{"formula": "W3S5Te", "case": "two-dimensional crystal", "xc": "HSE06", "remark": "doubtful", "electron affinity [eV]": 3.2}
{"formula": "Cr2As", "sg": "P4/nmm", "case": "(001) biaxial strain, ε = +2%", "xc": "LDA", "strain component in the direction normal to (001) [%]": -1.402}
{"formula": "Mg3CuO4", "sg": "Pm-3m", "case": "(001) biaxial strain, ε = +1%", "xc": "PBEsol", "computed E_gap [eV]": 0.0}
{"formula": "AlBN2", "sg": "P3m1", "xc": "r2SCAN", "orientationally averaged effective hole mass (harmonic average) [m_0]": 0.835}
{"formula": "V3AlO6", "sg": "R3", "xc": "PBE", "net spin moment [Bohr magnetons per atom]": 0.2}
{"formula": "Ga3AsSb2", "sg": "I-4m2", "case": "in the unit cell of In3AsSb2", "xc": "PET-OMAD-S (machine-learned potential)", "C44 [GPa]": 27.30, "VRH Poisson's ratio": 0.072, "polycrystalline longitudinal sound velocity [km/s]": 3.388, "transverse sound velocity v_t of the polycrystalline aggregate [km/s]": 2.301, "Debye characteristic temperature from elastic data [K]": 234.3}
{"formula": "nitratine (sodium nitrate)", "case": "(11-20) biaxial strain, ε = +1.5%", "xc": "PBE", "E_strain [meV per atom]": 0.415, "average in-plane stress (tensile positive) [GPa]": 0.664}
{"formula": "B1 zirconium nitride", "case": "+3% biaxial strain in (001), no Poisson relaxation", "xc": "PBEsol", "DOS within ~0.2 eV of E_F [states/eV per atom]": 0.348, "mean Fermi speed [10⁵ m/s]": 9.689, "E_strain [meV per atom]": 41.04, "average in-plane stress (tensile positive) [GPa]": 17.21}
{"formula": "Pb3CdSe4", "sg": "C2/m", "xc": "PBEsol", "remark": "doubtful", "m_e* [m_0]": 0.18}
{"formula": "MgCdZnO3", "sg": "P3m1", "xc": "PBEsol", "bulk elastic modulus [GPa]": 161}
{"formula": "ScVBr6", "sg": "P-31m", "case": "+2% uniaxial strain along [1-100]", "xc": "rVV10", "V/N [Å^3/atom]": 30}
{"formula": "B2 ScAg", "sg": "Pm-3m", "xc": "PBE", "C44 [GPa]": 43.20, "VRH Poisson's ratio": 0.345, "polycrystalline longitudinal sound velocity [km/s]": 4.364, "transverse sound velocity v_t of the polycrystalline aggregate [km/s]": 2.125, "Debye characteristic temperature from elastic data [K]": 260.5}
{"formula": "Co2AgCu2", "sg": "R-3m", "case": "(0001) biaxial strain, ε = +2.4%", "xc": "EAM (force field)", "E_strain [meV per atom]": 9.505, "average in-plane stress (tensile positive) [GPa]": 4.669}
{"formula": "La3Ti2N3O4", "sg": "I-4m2", "xc": "r2SCAN", "computed E_gap [eV]": 1.4}
{"formula": "CoCu", "sg": "P4/mmm", "xc": "MEAM (force field)", "V/N [Å^3/atom]": 12}
{"formula": "scandium(III) telluride (Sc2Te3)", "case": "two-dimensional crystal, +1% uniaxial strain along the shortest lattice vector", "xc": "PET-MAD-S 1.6 (machine-learned potential)", "E_strain [meV per atom]": 0.656, "σ_2D (uniaxial, tensile positive) [N/m]": 0.691}